Simulation summary

C15H20O3 (P-1)
functional: r2SCAN+rVV10 shifted to the HSE06 gap
n(589 nm) at 42° from c: 1.61
RI at 589 nm (vibration direction 44° from b): 1.76
n(589 nm) at 40° from the a axis: 1.80

monoclinic C₁₃H₁₂ClN₃O₃ (Cc)
functional: r2SCAN+rVV10 shifted to the HSE06 gap
refractive index n_b at 589 nm: 1.66
n(589 nm) at 3° from c: 1.93
refractive index n for 589 nm light polarised nearly normal to the b–c plane: 2.28